PBEsol run on Sr3Cu2In4 [#12], (1 1 0) surface plane, thickness t = 12.9 Å (remark: doubtful: the cells may differ in a second way, such as a distortion that only some of them made, so their differences needn't come from the stated change) finished: work function = 3.36 eV